First-principles data

Compound, Space group, Theory, Volume [Å³/atom]
K4Sc3PaTe8, "R-3m, #166", r2SCAN+rVV10, 33.0